DFT results

| Compound | Space group | Theory | Remark | E_f [eV/atom] |
|---|---|---|---|---|
| WMo2VO8 | P2/m | r2SCAN | - | -2.20 |
| Ta2SnS4Se2 | P3m1 | LDA | doubtful: it includes the strain energy of another functional's geometry | -0.75 |
| Ni2GeS4 | Fd-3m | r2SCAN | - | -0.34 |
| La4Y2Ge3Se3 | C2/m | HSE06 | - | -1.61 |
| LuSbO4 | I41/amd | PBEsol | - | -2.26 |
| MgZn2SSe2 | P3m1 | PET-OMat-S (machine-learned potential) | - | -0.71 |
| Pt4AgPdGe2 | Cm | HSE06 | - | -0.38 |
| Sc2NiAlO6 | R3 | r2SCAN+rVV10 | doubtful: it includes the strain energy of another functional's geometry | -3.02 |
| Ru7Co | Fm-3m | r2SCAN | - | 0.19 |
| Ru3Cu2Co7 | P3m1 | r2SCAN | doubtful: it includes the strain energy of another functional's geometry | 0.17 |
| Pd2NiSi2 | P3m1 | GAM | doubtful: it relaxed to a cell whose proportions differ from the given one's by over 8% | -0.01 |
| BaHfSe3 | Amm2 | PBEsol | - | -1.59 |
| pentaborane | I4mm | RPA@r2SCAN | doubtful: it includes the strain energy of another functional's geometry | -0.01 |
| LuNiP2 | P4/nmm | MACE-MPA-0 (machine-learned potential) | - | -0.94 |
| Sr2ZrTiO6 | P4mm | PBEsol | - | -3.30 |
| Pt2ZnPb2 | P-3m1 | HSE06 | - | -0.33 |